First-principles data

Calculations on Ni5VO4(BO3)2 in Pmc21 with r2SCAN+U yield a 3d orbital population per Ni atom (occupied states) of 8.2, a barycentre of the filled part of the Ni 3d band referenced to the Fermi energy of -3.27 eV, a 3d orbital population per V atom (occupied states) of 3.0, a barycentre of the filled part of the V 3d band referenced to the Fermi energy of -3.26 eV, a 2p orbital population per B atom (occupied states) of 1.0 and a barycentre of the filled part of the B 2p band referenced to the Fermi energy of -6.19 eV.

Calculations on ScTaO4 in Pnc2 with DFT (r2SCAN) yield a 3d orbital population per Sc atom (occupied states) of 1.1, an occupied Sc 3d band center relative to the valence band maximum of -2.60 eV, a 5d orbital population per Ta atom (occupied states) of 2.3, an occupied Ta 5d band center relative to the valence band maximum of -3.63 eV, a 2p orbital population per O atom (occupied states) of 4.9 and an occupied O 2p band center relative to the valence band maximum of -2.18 eV.

Calculations on Sc4TiGa5 in P4/mmm with DFT (r2SCAN) yield a 4p orbital population per Ga atom (occupied states) of 2.4 and a barycentre of the filled part of the Ga 4p band referenced to the Fermi energy of -2.93 eV.

With r2SCAN+rVV10, we obtain for C32H28Cl2CuN4 in P-1 a 2p orbital population per N atom (occupied states) of 3.3, an occupied N 2p band center relative to the valence band maximum of -5.51 eV, a 1s orbital population per H atom (occupied states) of 0.7, an occupied H 1s band center relative to the valence band maximum of -6.10 eV, a 3d orbital population per Cu atom (occupied states) of 9.3 and an occupied Cu 3d band center relative to the valence band maximum of -2.41 eV.

With r2SCAN+U, we obtain for CrNb3(PO4)6 in R3 a 2p orbital population per O atom (occupied states) of 5.0 and an occupied O 2p band center relative to the valence band maximum of -3.71 eV.

With DFT (r2SCAN), we obtain for Sc2Mg2AgAu2Zn in P-4m2 a 3d orbital population per Sc atom (occupied states) of 2.2, a barycentre of the filled part of the Sc 3d band referenced to the Fermi energy of -1.97 eV, a 4d orbital population per Ag atom (occupied states) of 9.8, a barycentre of the filled part of the Ag 4d band referenced to the Fermi energy of -5.38 eV, a 5d orbital population per Au atom (occupied states) of 9.7 and a barycentre of the filled part of the Au 5d band referenced to the Fermi energy of -5.10 eV.

With DFT (r2SCAN), we obtain for MgSn2O5 in Cmcm a 5s orbital population per Sn atom (occupied states) of 0.6, an occupied Sn 5s band center relative to the valence band maximum of -6.13 eV, a 5p orbital population per Sn atom (occupied states) of 0.9, an occupied Sn 5p band center relative to the valence band maximum of -3.43 eV, a 2p orbital population per O atom (occupied states) of 5.1 and an occupied O 2p band center relative to the valence band maximum of -2.01 eV.

With DFT (r2SCAN), we obtain for Sc2RhIr in Fm-3m a 3d orbital population per Sc atom (occupied states) of 1.8, a barycentre of the filled part of the Sc 3d band referenced to the Fermi energy of -2.84 eV, a 4d orbital population per Rh atom (occupied states) of 8.4, a barycentre of the filled part of the Rh 4d band referenced to the Fermi energy of -2.88 eV, a 5d orbital population per Ir atom (occupied states) of 8.1 and a barycentre of the filled part of the Ir 5d band referenced to the Fermi energy of -3.08 eV.

With DFT (r2SCAN), we obtain for CaAuGaAl in Cmc21 a 5d orbital population per Au atom (occupied states) of 9.6, a barycentre of the filled part of the Au 5d band referenced to the Fermi energy of -5.45 eV, a 4s orbital population per Ga atom (occupied states) of 1.3, a barycentre of the filled part of the Ga 4s band referenced to the Fermi energy of -6.45 eV, a 4p orbital population per Ga atom (occupied states) of 2.6 and a barycentre of the filled part of the Ga 4p band referenced to the Fermi energy of -2.88 eV.

With r2SCAN+rVV10, we obtain for CsBiZnSe3 in P21/m a 5p orbital population per Cs atom (occupied states) of 6.0, an occupied Cs 5p band center relative to the valence band maximum of -8.06 eV, a 6s orbital population per Bi atom (occupied states) of 2.0, an occupied Bi 6s band center relative to the valence band maximum of -9.82 eV, a 6p orbital population per Bi atom (occupied states) of 2.3 and a 3d orbital population per Zn atom (occupied states) of 10.

Calculations on K3Pu2O5F2 in P-1 with r2SCAN+U yield a 3p orbital population per K atom (occupied states) of 6.0, an occupied K 3p band center relative to the valence band maximum of -12.78 eV, a 6d orbital population per Pu atom (occupied states) of 1.5, an occupied Pu 6d band center relative to the valence band maximum of -3.42 eV, a 5f orbital population per Pu atom (occupied states) of 4.7 and an occupied Pu 5f band center relative to the valence band maximum of -1.65 eV.

With r2SCAN+U+rVV10, we obtain for CrSn2F6 in P-1 a 3d orbital population per Cr atom (occupied states) of 4.3, an occupied Cr 3d band center relative to the valence band maximum of -0.93 eV, a 5s orbital population per Sn atom (occupied states) of 1.7, an occupied Sn 5s band center relative to the valence band maximum of -3.70 eV, a 5p orbital population per Sn atom (occupied states) of 0.8 and an occupied Sn 5p band center relative to the valence band maximum of -4.38 eV.

With DFT (r2SCAN), we obtain for TaNb3Zn8 in P3m1 a 5d orbital population per Ta atom (occupied states) of 4.5, a barycentre of the filled part of the Ta 5d band referenced to the Fermi energy of -1.41 eV, a 4d orbital population per Nb atom (occupied states) of 4.8, a barycentre of the filled part of the Nb 4d band referenced to the Fermi energy of -1.37 eV, a 3d orbital population per Zn atom (occupied states) of 9.9 and a barycentre of the filled part of the Zn 3d band referenced to the Fermi energy of -7.28 eV.

With DFT (r2SCAN), we obtain for TiV8Mo3 in P3m1 a 3d orbital population per Ti atom (occupied states) of 2.8, a barycentre of the filled part of the Ti 3d band referenced to the Fermi energy of -1.30 eV, a 3d orbital population per V atom (occupied states) of 4.0, a barycentre of the filled part of the V 3d band referenced to the Fermi energy of -1.60 eV, a 4d orbital population per Mo atom (occupied states) of 5.3 and a barycentre of the filled part of the Mo 4d band referenced to the Fermi energy of -2.05 eV.

With r2SCAN+rVV10, we obtain for C5H5AgO4 in C2/c a 4d orbital population per Ag atom (occupied states) of 9.9, an occupied Ag 4d band center relative to the valence band maximum of -2.18 eV, a 1s orbital population per H atom (occupied states) of 0.7, an occupied H 1s band center relative to the valence band maximum of -6.25 eV, a 2p orbital population per C atom (occupied states) of 2.4 and an occupied C 2p band center relative to the valence band maximum of -6.28 eV.

Calculations on PbGd2Si2S8 in Cc with DFT (r2SCAN) yield a 3p orbital population per Si atom (occupied states) of 2.2, a 3p orbital population per S atom (occupied states) of 4.7 and an occupied S 3p band center relative to the valence band maximum of -2.21 eV.

Calculations on Ca3Cu2Au9 in Immm with DFT (r2SCAN) yield a 3d orbital population per Cu atom (occupied states) of 9.8, a barycentre of the filled part of the Cu 3d band referenced to the Fermi energy of -2.50 eV, a 5d orbital population per Au atom (occupied states) of 9.8 and a barycentre of the filled part of the Au 5d band referenced to the Fermi energy of -4.53 eV.

Calculations on Zr6CrBi2 in P-62m with DFT (r2SCAN) yield a 6p orbital population per Bi atom (occupied states) of 3.7 and a barycentre of the filled part of the Bi 6p band referenced to the Fermi energy of -3.49 eV.

With r2SCAN+rVV10, we obtain for Cs2KSn2Br7 in I4/mmm a 5p orbital population per Cs atom (occupied states) of 6.0, an occupied Cs 5p band center relative to the valence band maximum of -9.11 eV, a 3p orbital population per K atom (occupied states) of 6.0, an occupied K 3p band center relative to the valence band maximum of -15.17 eV, a 5s orbital population per Sn atom (occupied states) of 1.9 and an occupied Sn 5s band center relative to the valence band maximum of -6.09 eV.

With DFT (r2SCAN), we obtain for Er(SO4)(OH) in P21/c a 5d orbital population per Er atom (occupied states) of 1.2, an occupied Er 5d band center relative to the valence band maximum of -3.73 eV, a 1s orbital population per H atom (occupied states) of 0.3, an occupied H 1s band center relative to the valence band maximum of -5.18 eV, a 3p orbital population per S atom (occupied states) of 1.2 and an occupied S 3p band center relative to the valence band maximum of -6.25 eV.

With DFT (r2SCAN), we obtain for KCaCuH4 in P21/m a 3p orbital population per K atom (occupied states) of 6.0, an occupied K 3p band center relative to the valence band maximum of -13.73 eV, a 3d orbital population per Cu atom (occupied states) of 9.8, an occupied Cu 3d band center relative to the valence band maximum of -1.73 eV, a 1s orbital population per H atom (occupied states) of 1.5 and an occupied H 1s band center relative to the valence band maximum of -2.79 eV.

With DFT (r2SCAN), we obtain for SrPb2OsO6 in P21/c a 6s orbital population per Pb atom (occupied states) of 1.8, a barycentre of the filled part of the Pb 6s band referenced to the Fermi energy of -7.01 eV, a 6p orbital population per Pb atom (occupied states) of 1.0, a barycentre of the filled part of the Pb 6p band referenced to the Fermi energy of -4.01 eV, a 5d orbital population per Os atom (occupied states) of 5.1 and a barycentre of the filled part of the Os 5d band referenced to the Fermi energy of -5.15 eV.

With DFT (r2SCAN), we obtain for Mg8InGa2 in P-1 a 4p orbital population per Ga atom (occupied states) of 3.4 and a barycentre of the filled part of the Ga 4p band referenced to the Fermi energy of -2.65 eV.

With DFT (r2SCAN), we obtain for Li2ScInO4 in P2/m a 3d orbital population per Sc atom (occupied states) of 1.2, an occupied Sc 3d band center relative to the valence band maximum of -2.26 eV, a 5s orbital population per In atom (occupied states) of 0.5, an occupied In 5s band center relative to the valence band maximum of -4.59 eV, a 5p orbital population per In atom (occupied states) of 0.7 and an occupied In 5p band center relative to the valence band maximum of -2.85 eV.

With DFT (r2SCAN), we obtain for BaPt4In4 in P42/nmc a 5p orbital population per In atom (occupied states) of 2.0 and a barycentre of the filled part of the In 5p band referenced to the Fermi energy of -3.48 eV.

With DFT (r2SCAN), we obtain for Sc5CoIr4 in P4/mmm a 3d orbital population per Sc atom (occupied states) of 1.9, a barycentre of the filled part of the Sc 3d band referenced to the Fermi energy of -2.66 eV, a 3d orbital population per Co atom (occupied states) of 7.9, a barycentre of the filled part of the Co 3d band referenced to the Fermi energy of -1.89 eV, a 5d orbital population per Ir atom (occupied states) of 8.1 and a barycentre of the filled part of the Ir 5d band referenced to the Fermi energy of -2.99 eV.

With DFT (r2SCAN), we obtain for Ti4W2C3As3 in C2/c a 3d orbital population per Ti atom (occupied states) of 2.9, a barycentre of the filled part of the Ti 3d band referenced to the Fermi energy of -3.00 eV, a 5d orbital population per W atom (occupied states) of 4.9, a barycentre of the filled part of the W 5d band referenced to the Fermi energy of -3.90 eV, a 2p orbital population per C atom (occupied states) of 3.3 and a barycentre of the filled part of the C 2p band referenced to the Fermi energy of -4.50 eV.

With r2SCAN+U, we obtain for RbTlNpF6 in P-31c a 6d orbital population per Np atom (occupied states) of 1.2, an occupied Np 6d band center relative to the valence band maximum of -4.36 eV, a 5f orbital population per Np atom (occupied states) of 3.7, an occupied Np 5f band center relative to the valence band maximum of -0.84 eV, a 2p orbital population per F atom (occupied states) of 5.5 and an occupied F 2p band center relative to the valence band maximum of -3.65 eV.

Calculations on Y3BiS6 in P21/m with DFT (r2SCAN) yield a 4d orbital population per Y atom (occupied states) of 1.7, a 6s orbital population per Bi atom (occupied states) of 2.0, an occupied Bi 6s band center relative to the valence band maximum of -9.90 eV, a 6p orbital population per Bi atom (occupied states) of 2.1, a 3p orbital population per S atom (occupied states) of 4.8 and an occupied S 3p band center relative to the valence band maximum of -1.80 eV.

Calculations on B20 NiSi in P213 with DFT (r2SCAN) yield a 3d orbital population per Ni atom (occupied states) of 8.9, a barycentre of the filled part of the Ni 3d band referenced to the Fermi energy of -3.40 eV, a 3p orbital population per Si atom (occupied states) of 2.9 and a barycentre of the filled part of the Si 3p band referenced to the Fermi energy of -6.08 eV.

With DFT (r2SCAN), we obtain for Y3Zn4Sn4 in Immm a 4d orbital population per Y atom (occupied states) of 2.3, a barycentre of the filled part of the Y 4d band referenced to the Fermi energy of -2.21 eV, a 3d orbital population per Zn atom (occupied states) of 9.9, a barycentre of the filled part of the Zn 3d band referenced to the Fermi energy of -8.12 eV, a 5s orbital population per Sn atom (occupied states) of 1.4 and a barycentre of the filled part of the Sn 5s band referenced to the Fermi energy of -8.48 eV.

With DFT (r2SCAN), we obtain for Mg14InAl in P4/mmm a 5s orbital population per In atom (occupied states) of 1.7, a barycentre of the filled part of the In 5s band referenced to the Fermi energy of -5.71 eV, a 5p orbital population per In atom (occupied states) of 3.7, a barycentre of the filled part of the In 5p band referenced to the Fermi energy of -2.59 eV, a 3p orbital population per Al atom (occupied states) of 3.6 and a barycentre of the filled part of the Al 3p band referenced to the Fermi energy of -2.42 eV.